Calculated properties

formula; space group; case; theory; remark; result
a-InGaZnO4 model prepared by cooling at 3 K/ps; -; "In atom (bonded to 6 O; 3.93 Å from the defect) at an O vacancy (charge +2; the missing O was bonded to 2 Ga and 2 Zn; nearest metals Ga at 2.1 Å, Zn at 2.2 Å, Zn at 2.3 Å, Ga at 2.4 Å and In at 3.4 Å)"; r2SCAN; "such values missed their lab check, which had only other elements; a learned potential made the glass"; "QCC C_Q for In-115 -148 MHz; asymmetry parameter of the nuclear quadrupole interaction 0.67"
amorphous In-Ga-Zn oxide (In:Ga:Zn = 5:1:6); -; H on metal at an O vacancy holding two H (charge 0); LAK on r2SCAN geometries; "such values missed their lab check, which had only other elements; a learned potential made the glass; some sites include a lasting rearrangement of the glass"; "mean magnitude of the ²H quadrupolar coupling constant C_Q over 12 sites 0.060 MHz; lowest absolute value of C_Q(²H) across 12 sites 0.038 MHz; unsigned quadrupolar coupling C_Q of the ²H nucleus, greatest value among 12 sites 0.087 MHz; standard deviation (1σ) of the magnitude of the ²H quadrupolar coupling constant C_Q over 12 sites 0.018 MHz"
ZnF2(101); -; reaction ZnCl2* → Zn vacancy + ZnCl2(g) at a top Zn atom (originally bonded to 5 F), 1.32 nm² cell; HSE06-D3(BJ)//r2SCAN+rVV10; "not checked against measurements; a state may be metastable"; desorption energy of the volatile etch product 2.91 eV
α-cristobalite SiO2(101) slab bearing 4.9 single silanols (≡Si-OH) per square nanometer of surface; -; "band of the Mo-O stretch of O bonded to Mo and Si (mixed with the Si-O stretch of O bonded to Mo and Si; one mode per cell) at the reacting site before the step O-MoCl4* + H2S → O-MoCl3(SH)* + HCl (earlier: MoCl5 binds at O-H and loses Cl as HCl), A_cell = 1.6 nm²"; r2SCAN+rVV10; not checked against measurements; IR band intensity per simulation cell (electric field along the surface normal) 430 km/mol
Ta-for-Al substitution at the coincidence-site-lattice interface of RuAl(110) with O-terminated α-quartz SiO2(0001); -; solute on an Al site, 0.5 Å from the interface, 1.26 nm²/solute, 10:6 matched surface cells, rotated 0°, SiO2 strained by 1.1%/-1%; r2SCAN; "not checked against measurements; an idealized interface, with no sites tried inside the SiO2; the partner has distorted; may not be fully relaxed; the host has moments that may be an artifact; the interface was relaxed in a higher electronic state"; energy of the segregated solute minus that of the solute on a substitutional site in bulk RuAl 0.49 eV
niobium arsenide; #109; freestanding NW (wire axis ∥ [100], D = 1.65 nm), 42 atoms/cell, cell formula Nb21As21; r2SCAN; "partly reconstructed from the ideal cut; magnetic here, unlike the bulk, perhaps spuriously; its moments gain little, and may vanish with more k-points"; "maximum atomic magnetic moment 0.69 μB; algebraically smallest magnetic moment on any atom (largest moment defined as positive) -0.18 μB; Σμ_i over all atoms in the 42-atom cell 0.63 μB"
amorphous In-Zn oxide (In:Zn = 1:5); -; "Zn atom (bonded to 4 O; 3.50 Å from the defect) at an O vacancy (charge +2; the missing O was bonded to 2 In and 2 Zn; nearest metals In at 2.2 Å, Zn at 2.2 Å, In at 2.4 Å, Zn at 2.5 Å and Zn at 3.2 Å)"; r2SCAN; "such values missed their lab check; a learned potential made the glass; the structure isn't a minimum in HSE06"; "C_Q(⁶⁷Zn) 33.3 MHz; asymmetry parameter of the nuclear quadrupole interaction 0.25"
amorphous gallium zinc oxide with an atomic Ga:Zn ratio of 1:1; -; "Zn atom (bonded to 4 O; 4.00 Å from the defect) at interstitial H (charge -1; as H on metal; nearest metals Ga at 1.6 Å, Zn at 2.1 Å, Ga at 2.9 Å, Zn at 3.0 Å and Zn at 3.3 Å)"; HSE06 on r2SCAN geometries; "such values missed their lab check; a learned potential made the glass; usually not the lowest form at this charge"; C_Q(⁶⁷Zn) 7.6 MHz
monoclinic HfO2; P21/c; Si on Hf's site next to interstitial Li, charge -1; r2SCAN; such values missed their lab check; "initial-state shift in O 1s core-electron binding energy (ΔCEBE) from its perfect-crystal value, for a single atom 3.1 Å from the defect center -0.23 eV; initial-state shift in O 1s core-electron binding energy (ΔCEBE) from its perfect-crystal value, for a single atom 3.9 Å from the defect center -0.23 eV; initial-state shift in O 1s core-electron binding energy (ΔCEBE) from its perfect-crystal value, for a single atom 4.0 Å from the defect center -0.53 eV"
uncoated rutile-phase TiO2(110); -; ordered monolayer of the carboxylic acid C12H22O2 (R-COOH → RCOO* + H*, R = undec-10-enyl, H* on a surface anion), coverage 3.49 molecules nm⁻², 2 per surface cell; optB88-vdW on rev-vdW-DF2 geometries; "not checked against measurements; sensitive to the slab's thickness; protons moved, so the layer isn't quite the equation's product"; reaction energy per molecule relative to the uncoated surface and gas-phase molecules (negative = favorable) -2.86 eV
glassy ZnSnO3; -; reaction Zn-O + HF → Zn-F + H-O of one molecule with one Zn-O bond, single representative site, bond length 1.93 Å, nearest neighbors 4 O for the attacked Zn and 3 Zn and 1 Sn for the leaving O, whose other bonds lie at 110°, 119° and 126° to the breaking bond; PBE0-D3(BJ) on r2SCAN+rVV10 geometries; "a learned potential made the glass; the molecule falls apart with no barrier; the attacked bond doesn't fully break"; calculated Γ-point band gap of the product supercell 3.12 eV
hexagonal gallium nitride; -; V_N-Fe_Ga associate, total spin moment of 4 μB in the +2 charge state and 5 μB in the +1 charge state; HISS + one-dimensional multiphonon theory with HSE06 coupling; "other routes probably dominate; such values missed their lab check badly, and real capture can be far faster"; electron-capture cross section of the +2 charge state at 300 K, direct multiphonon process 5e-20 cm²
the reactant complex of the gas-phase abstraction Al(CH3CH(CH3)O)(CH3)2 + NH2 → Al(CH3C(CH3)O)(CH3)2 + NH3; -; doublet; ωB97X-D3(BJ); -; "C–H separation for the bond that undergoes scission in the reaction 1.11 Å; bond order (Mayer) of the C–H bond broken on going from reactants to products 0.93; N–H separation for the bond created by the reaction 3.19 Å; Mayer bond index of the N-H bond that the reaction creates 0.00"
the aqueous equilibrium [Sr(C6H5O7)(H2O)5]⁻ ⇌ [Sr(C6H5O7)(OH)(H2O)4]²⁻ + H⁺; -; ligand, in any protonation state: citrate; r2SCAN-D4/SMD//B3LYP-D4 with no outer waters and a literature proton hydration energy; "the same calculation in ωB97M-V/SMD missed its lab check; the method's mean absolute error on like measurements is 4.0 log units"; acid ionization constant (pK_a) at 25 °C 17.5
gaseous NiCl2(OH2); -; name: aquadichloronickel; binary-encounter-Bethe (BEB) theory on G0W0 levels//ωB97X-D3(BJ); not checked against measurements; "Maxwellian EII rate coefficient at kT_e = 2 eV 2.5e-16 m³/s; Maxwellian EII rate coefficient at kT_e = 3 eV 2.2e-15 m³/s; Maxwellian EII rate coefficient at kT_e = 5 eV 1.5e-14 m³/s; Maxwellian EII rate coefficient at kT_e = 10 eV 8.1e-14 m³/s"
the reaction 2 Ni(EtCp)2(g) + 3 [Al(CH3)2Cl]2(g) + 5/2 H2(g) → Ni2Al3(s) + 3 Al(CH3)Cl2(g) + 4 cyclo[C(CHCH3)CHCHCHCH](g) + 9 CH4(g); -; -; ωB97M(2) with measured sublimation enthalpies and rev-vdW-DF2's formation energy of the solid; the same calculation in ωB97M-V missed its lab check; 298 K reaction enthalpy 1.15 eV
molybdenum disilicide; #139; vacancy-mediated migration of Pd, on the Si sublattice, in a pair with one Si vacancy; PBEsol on r2SCAN geometries; "the same calculation in r2SCAN missed its lab check; may not be converged with the cell's size; an upper bound"; E_a for diffusion at constant c_v 0.83 eV
bare Ir(111) surface; -; "band of the bend of CH bonded to two C and Co (the 5th highest in wavenumber of 6 such; 2 modes per cell) at the reacting site after the step CoCp(CO)2 → Co(C5H5)(CO)* + CO*, A_cell = 1.0 nm²"; r2SCAN+rVV10; "such values missed their lab check in r2SCAN+rVV10; the product may have lower forms"; "intensity-weighted mean harmonic frequency 950 cm-1; harmonic wavenumber after deuteration (H → D) 760 cm-1"
β-Si3N4(0001) with 6.0 × 10¹⁴ Si-H and 6.0 × 10¹⁴ NH cm⁻²; -; etch step (*N)2(*NH)SiH + HF(g) + HF(g) → (*N)(*NH)SiHF + *NH + HF(g) (HF breaking the Si-N back bond (to *N), with a second HF as the proton's relay), 1.50 nm² slab model; RPBE//r2SCAN+rVV10; "r2SCAN+rVV10 missed its lab check on barriers; a better way to the gas may need less"; largest forward energy span between any two states of the reaction profile, including desorption 1.10 eV
aqueous Si-O bond rupture in the SiF3-OSi(NH2)3 cluster model of Si oxynitride with HF as the etching species; -; 3 additional explicit water molecules, 1 M etchant, associative mechanism; ωB97M-V/C-PCM//B3LYP-D4; this method missed its lab check; log₁₀(k_TST/s⁻¹) per bond (25 °C, [etchant] = 1 M) 6.5
amorphous In-Ga-Zn oxide (In:Ga:Zn = 1:3:2); -; "O atom (bonded to 2 Ga and 2 Zn; to 2 Ga and 1 Zn without the defect; 3.77 Å from the defect) at interstitial H (charge -1; as a hydroxyl; nearest metals Zn at 2.3 Å, Zn at 2.4 Å, Ga at 2.6 Å, In at 2.6 Å and In at 3.0 Å)"; HSE06 on r2SCAN geometries; "such values missed their lab check; a learned potential made the glass; metals trap two of the electrons, and in HSE06 such forms are almost never as stable as charge +1"; ¹⁷O quadrupolar coupling constant C_Q -3.47 MHz
C interstitial near the Al2O3/4H-SiC(0001) interface; -; 0.6 Å into the amorphous Al2O3 from interface 2, the C face, (000-1), of 4H-SiC against Al2O3, bonded to 1 C + 1 O at charge +2, bonded to 1 Al + 1 C + 1 O at charge -4; HSE06; "one site in one model; a metastable level; includes a wider rearrangement of the stack; not converged with the cell's size; this method missed its lab check"; "E_t − E_v (-3/-4), a-Al2O3 3.88 eV; E_CBM(a-Al2O3) − ε(-3/-4) 1.56 eV"
amorphous silicon oxycarbide with 9% C and no H (modelled as Si42C10O64); -; reaction Si-O + H2S → Si-SH + H-O of one molecule with one Si-O bond, at one 1.68 Å bond picked for a low transition state, with the attacked Si bonded to 3 O and 1 C, and the leaving O to 2 Si at an angle of 125° to the bond; PBE0-D3(BJ) on r2SCAN+rVV10 geometries; the glass is a bond-switching model; "calculated HOMO–LUMO gap at Γ of the initial molecule-free cell 7.16 eV; calculated reactant-state energy gap of the cell at the Gamma point (molecule alongside) 5.87 eV; calculated transition-state band gap at Γ 6.79 eV; calculated Γ-point band gap of the product supercell 6.99 eV"
isolated Na adatom on a 1T-SnS2 monolayer; -; -; rev-vdW-DF2; the same calculation in r2SCAN+rVV10 missed its lab check on barriers; surface migration energy by the hopping mechanism, easiest direction 0.111 eV
α-Al2O3; R-3c; Ca on Al's site next to N on O's site, charge +1, spin 1/2, about C1 symmetry, nucleus: Al with 4 O at 1.75 to 2.13 Å and 1 N at 1.88 Å, 1.88 Å from the atom with the most spin; r2SCAN on HSE06 geometries; "this charge is never the stable one; the isotropic part lacks core polarization"; "²⁷Al Fermi contact coupling A_iso -4.51 MHz; b(²⁷Al) = (A_∥ − A_iso)/2 2.11 MHz"
decomposition of Al(CH3)3Cl* to Al(CH3)3* + Cl* over aluminum-terminated Al3Ta(110) with preadsorbed carbon (8.6 atoms/nm²); -; lateral cell area: 1.4 nm²; rev-vdW-DF2; "this method missed its lab check on clean surfaces' barriers; the surface itself rearranges; the layer rearranges into a lower form than its reference; the layer has a lower arrangement that the search missed; counts from the reactant's rearranged layer; may include a further rebuilding of the surface"; activation energy from the adsorbed reactant 0.45 eV
MgZnSe2; #115; Pt_Zn center, ordered alloy; G0W0 from r2SCAN + r2SCAN+rVV10 relaxation energies; "spin-orbit coupling matters here, and is left out; less sure for a partly filled d or f shell; the host's gap may be too narrow; not converged with the cell's size; not checked against measurements"; ε(-/2-) − E_v 2.76 eV
amorphous In-Ga oxide (In:Ga = 1:5); -; In atom (bonded to 5 O at 2.07 to 2.16 Å), defect-free, quenched sample 8; LAK on r2SCAN geometries; "such values missed their lab check, which had only other elements; a learned potential made the glass"; QCC C_Q for In-115 201 MHz
InSb (F-43m) at a substitutional Cd doping level of 2.3×10²⁰ cm⁻³ (In-site dopant fraction x = 1.56%); -; periodically repeated neutral impurity, at the pure host's r2SCAN+rVV10 lattice constants, SOC not included; r2SCAN; the same calculation in HSE06 missed its lab check; "calculated ΔE_g (undoped host, same hole density, jellium background) 0.002 eV; absorption-edge blueshift for the pristine host with as many holes and a uniform compensating background 0.259 eV; optical effective mass for the same hole doping modelled by a uniform neutralising background instead of dopants 0.365 m₀; unscreened plasma energy E_p of the host crystal with the same hole density compensated by jellium instead of dopant ions 0.922 eV"
hydroxyl-terminated hexagonal La2O3(0001) with a surface OH density of 10.0 nm⁻²; -; "reaction O-H* + O-Ta(NtBu)(NEt2)2* → (O)2Ta(NtBu)(NEt2)* + HNEt2 (later ligand exchange; following O-H* + Ta(NtBu)(NEt2)3 → O-Ta(NtBu)(NEt2)2* + HNEt2; the grafted Ta is bonded to one O and one OH of the surface), lateral cell area of 1.20 nm²"; r2SCAN+rVV10; not checked against measurements; E_rxn to the isolated products, best site sampled 0.29 eV
cobalt; #194; (0001)[1-100] shear at a constant hydrostatic pressure of 4 GPa, other stress components relaxed, stress and strain relative to the hydrostatic state; PBEsol; -; lowest phonon frequency at 8.8% shear strain (small-supercell wavevectors, translational modes excluded, negative if imaginary) 1.73 THz
bare W(110) surface; -; "reaction F* + SiF3* → SiF4 (ligand's removal by a reducing agent's fragment; following SiF4 → SiF3* + F*; the grafted Si is bonded to three W of the surface), lateral cell area of 1.13 nm²"; RPBE//r2SCAN+rVV10; not checked against measurements; "reaction energy to the separated products 0.13 eV; surface reaction energy excluding product desorption 0.41 eV; desorption energy of the gas-phase product -0.27 eV"